Calculated properties

* Cu2UAs2 [P-3m1], neutral copper monovacancy, supercell of 30 atoms: rVV10 electronic density of states near the Fermi level (within about 0.4 eV) 0.789 states/eV per atom, spin polarization near the Fermi level 84.70 %, total spin moment per cell 11 Bohr magnetons, maximum spin magnetic moment on a single atom 1.776 Bohr magnetons
* MnYLaKO5 [Imm2]: r²SCAN-L magnetic moment per atom 0.44 μB per atom